crystal, symmetry, system, method, remark, result, measured
Nd(HCO₂)₃ (neodymium formate), "R3m, no. 160", -, HSE06, 4f levels left out, calculated band gap 6.01 eV, -
1T-PtS2, P-3m1, -, r2SCAN+rVV10, -, formation energy from the elements -0.44 eV/atom, formation enthalpy -108.8 kJ/mol
LiAc₂TaO₆, "P2₁/c, no. 14", -, "the study of doping limits (r2SCAN, against HSE06's band edges)", -, p-type dopability limit above the valence band edge 1.59 eV; n-type doping limit below the conduction band minimum 0.80 eV, -
LaV₃O₉, "P2₁/m, no. 11", -, r²SCAN, -, bulk modulus 74 GPa, -
Sr2Pt2Cd, Immm, (112) surface, r²SCAN, -, specific surface energy 0.70 J/m2, -
LiNbO3-type ZnSnO3, R3c, vacancy: Zn, "r2SCAN, with the LDA for the positron, unrelaxed", -, positron lifetime at the Zn vacancy 202 ps, -
SrC₂O₂N₂ (strontium cyanate), "R3c, no. 161", -, r²SCAN, -, calculated band gap 4.47 eV, -
YZr4N4, C2/m, -, r²SCAN, -, mean atomic volume 14.0 Å³/atom, -
Ca₅Si₂N₆, "C2/c, no. 15", -, r²SCAN, -, modulus of rigidity 52 GPa; Young's modulus 135 GPa, -
cuprite (cuprous oxide), -, -, r²SCAN, -, total magnetic moment per atom 0.00 μ_B/atom, -
KPr2Te3, P-3m1, -, r2SCAN+rVV10, -, formation energy from the elements -1.68 eV/atom, -
Hf₃Se₄, "P6₃/m, no. 176", -, r2SCAN+rVV10, -, calculated band gap 0.00 eV, -
Li₂PdPt, "R3m, no. 160", -, r²SCAN, -, bulk modulus 106 GPa, -
BaAg5, P6/mmm, (20-21) surface, r²SCAN, -, work function φ 3.08 eV, -
3R-molybdenum diselenide, -, chlorine in an interstitial position, "r2SCAN+rVV10, against HSE06's band edges", -, "donor transition level below the conduction band minimum 0.90 eV; acceptor transition level relative to the valence band maximum 0.51 eV; trap depth of the deepest defect level, relative to the nearest band edge 0.51 eV", -
TiV₃C, "Pnma, no. 62", (001) facet, r²SCAN, -, specific surface energy 2.64 J/m2, -